First-principles data

Formula	Case	Theory	Remark	Result
aqueous cleavage of the Si-Si bond of SiH2-SiH2 in the ring SiH2(SiH2)4 (a cluster model of amorphous silicon) by F⁻	microsolvated by 3 extra waters, 1 mol/L etchant, associative route	r2SCAN-D4/SMD//B3LYP-D4	this method missed its lab check	overall free-energy barrier ΔG‡ (25 °C, largest climb from the reactants or any earlier minimum) 77.4 kJ mol⁻¹; log10 of the Eyring rate constant per bond (s⁻¹) at 25 °C and 1 M etchant -0.8
aqueous cleavage of the Si-Ge bond of Si(OSiH3)(GeH3)2-GeH3 (a cluster model of SiGe under its native oxide) by HF	1 M etchant, 3 more waters treated explicitly, associative channel, distinct from the lowest-lying path found	PBE0-D3(BJ)/SMD//B3LYP-D4	this method missed its lab check; ωB97M-V's barriers for Ge and SiGe are far above those from measured etch rates	overall free-energy barrier ΔG‡ (25 °C, largest climb from the reactants or any earlier minimum) 88.6 kJ mol⁻¹
splitting of Si(CH3)2(OH)–CH3 (a cluster mimicking low-k organosilica) at the Si–C bond by OH⁻ under aqueous conditions	1 M etchant, 3 more waters treated explicitly, associative channel, distinct from the lowest-lying path found	ωB97M-V/C-PCM//B3LYP-D4	this method missed its lab check	overall free-energy barrier ΔG‡ (25 °C, largest climb from the reactants or any earlier minimum) 140.1 kJ mol⁻¹
Si-H bond cleavage in Si(GeH3)(SiH3)2-H (a cluster model of SiGe) by F⁻ in aqueous solution	microsolvated by 3 extra waters, 1 mol/L etchant, associative route	ωB97M-V/SMD//B3LYP-D4	this method missed its lab check	overall free-energy barrier ΔG‡ (25 °C, largest climb from the reactants or any earlier minimum) 130.7 kJ mol⁻¹; log10 of the Eyring rate constant per bond (s⁻¹) at 25 °C and 1 M etchant -10.1; decimal logarithm of the second-order Eyring rate coefficient per bond in dm³ mol⁻¹ s⁻¹ at 25 °C and infinite dilution -10.1
the aqueous cleavage of the Si-N bond of Si(OH)2-NH in the ring Si(OH)2NH(SiH2NH) (a cluster model of silicon nitride) by F⁻	3 further explicit waters, etchant at 1 mol/L, associative path	LC-ωPBE-D3(BJ)/SMD//B3LYP-D4	this method missed its lab check; ωB97M-V's Si-N barriers are far below those from measured etch rates	overall free-energy barrier ΔG‡ (25 °C, largest climb from the reactants or any earlier minimum) 41.1 kJ mol⁻¹; log10 of the Eyring rate constant per bond (s⁻¹) at 25 °C and 1 M etchant 5.6
aqueous cleavage of the Si-O bond of Si(OH)2-O in the ring Si(OH)2O(Si(OH)2O) (a cluster model of strained SiO2) by OH⁻	1 M etchant, 3 more waters treated explicitly, associative channel, distinct from the lowest-lying path found	ωB97M-V/SMD//B3LYP-D4	this method missed its lab check	overall free-energy barrier ΔG‡ (25 °C, largest climb from the reactants or any earlier minimum) 47.0 kJ mol⁻¹
rupture of the Si–O linkage of SiF3-OSiH3 (a molecular model of SiO2) on attack by HF together with CH3COOH in water	3 extra explicit H2O, [preassociated etchant] = 1 M, associative alternative to the lowest-energy path found	ωB97M-V/SMD//B3LYP-D4	this method missed its lab check	overall free-energy barrier ΔG‡ (25 °C, largest climb from the reactants or any earlier minimum) 30.4 kJ mol⁻¹
aqueous cleavage of the Si-Si bond of SiH3-SiH3 (a cluster model of silicon) by HO2⁻ (keeping its O-O bond)	microsolvated by 3 extra waters, 1 mol/L etchant, associative route	PBE0-D3(BJ)/SMD//B3LYP-D4	this method missed its lab check	overall free-energy barrier ΔG‡ (25 °C, largest climb from the reactants or any earlier minimum) 63.6 kJ mol⁻¹; log10 of the Eyring rate constant per bond (s⁻¹) at 25 °C and 1 M etchant 1.7
the aqueous cleavage of the Si-O bond of Si(OSiH3)(OH)2-OSiH3 (a cluster model of SiO2) by H3PO4 with H3O⁺	3 further explicit waters, etchant at 1 mol/L, its parts already together, associative path	ωB97M-V/SMD//B3LYP-D4	this method missed its lab check	overall free-energy barrier ΔG‡ (25 °C, largest climb from the reactants or any earlier minimum) 65.1 kJ mol⁻¹; log10 of the reaction rate per bond in 1/s from the Eyring equation at 25 °C with the preassociated etchant complex at 1 M 1.4
aqueous cleavage of the B-N bond of B(OH)2-NHBH2 (a cluster model of boron nitride) by F⁻	microsolvated by 3 extra waters, 1 mol/L etchant, associative route	DLPNO-CCSD(T)/CBS//B3LYP-D4 plus ωB97M-V/SMD solvation	this method missed its lab check	overall free-energy barrier ΔG‡ (25 °C, largest climb from the reactants or any earlier minimum) 119.1 kJ mol⁻¹; log10 of the Eyring rate constant per bond (s⁻¹) at 25 °C and 1 M etchant -8.1
oxidative attack of H2SO5 on the Si–Si bond of SiH(SiH3)2–SiH3 (a cluster representing silicon) in water	one-step oxidation by 1 molar preassociated etchant with 3 added explicit waters	PBE0-D3(BJ)/SMD//B3LYP-D4	this method missed its lab check	overall free-energy barrier ΔG‡ (25 °C, largest climb from the reactants or any earlier minimum) 114.6 kJ mol⁻¹; log10 of the reaction rate per bond in 1/s from the Eyring equation at 25 °C with the preassociated etchant complex at 1 M -7.3
the aqueous cleavage of the Si-Si bond of SiH-Si under the dimer of a nine-atom cage cut from Si(100) and capped with H (a cluster model of silicon) by HF	3 further explicit waters, etchant at 1 mol/L, direct path with no adduct	r2SCAN-D4/SMD//B3LYP-D4	this method missed its lab check; rough, as its top isn't a saddle	overall free-energy barrier ΔG‡ (25 °C, largest climb from the reactants or any earlier minimum) 115.2 kJ mol⁻¹; log10 of the Eyring rate constant per bond (s⁻¹) at 25 °C and 1 M etchant -7.4
the aqueous cleavage of the Al-N bond of Al(OH)2(H2O)-NHAl(OH)2(H2O) (a cluster model of AlN) by Cl⁻	3 further explicit waters, etchant at 1 mol/L, a path on which the metal first binds the new group	ωB97M-V/SMD//B3LYP-D4	this method missed its lab check; the metal has fewer neighbors than in many solids, so may react far more easily than its film; the metal may hold too few waters; ωB97M-V's barriers on metals are below measured ones; forms with a further bridge, which can be much lower, were left out	overall free-energy barrier ΔG‡ (25 °C, largest climb from the reactants or any earlier minimum) 53.3 kJ mol⁻¹; log10 of the Eyring rate constant per bond (s⁻¹) at 25 °C and 1 M etchant 3.5
aqueous cleavage of the Ge-Si bond of Ge(OSiH3)3-SiH3 (a cluster model of SiGe under its native oxide) by water	in pure water, 3 extra waters treated explicitly, associative pathway other than the most favorable one found	ωB97M-V/SMD//B3LYP-D4	this method missed its lab check; ωB97M-V's barriers for Ge and SiGe are far above those from measured etch rates	overall free-energy barrier ΔG‡ (25 °C, largest climb from the reactants or any earlier minimum) 188.4 kJ mol⁻¹
aqueous cleavage of the B-O bond of [B(OH)F2-OSiH3]⁻ (a cluster model of borosilicate glass) by HF	1 M etchant, +3 explicit H2O, dissociative route	PBE0-D3(BJ)/SMD//B3LYP-D4	this method missed its lab check; rough, as its top isn't a saddle	overall free-energy barrier ΔG‡ (25 °C, largest climb from the reactants or any earlier minimum) 71.1 kJ mol⁻¹; log10 of the Eyring rate constant per bond (s⁻¹) at 25 °C and 1 M etchant 0.3
aqueous oxidation of the Si-B bond of SiH2(OH)-BH3⁻ (a cluster model of boron-doped silicon) by H2O2	one-step oxidation pathway at c_etchant = 1 M, model with 3 additional explicit H₂O	PBE0-D3(BJ)/SMD//B3LYP-D4	this method missed its lab check; B3LYP-D4 and ωB97M-V disagree, so the saddle may be misplaced	overall free-energy barrier ΔG‡ (25 °C, largest climb from the reactants or any earlier minimum) 119.5 kJ mol⁻¹; log10 of the Eyring rate constant per bond (s⁻¹) at 25 °C and 1 M etchant -8.1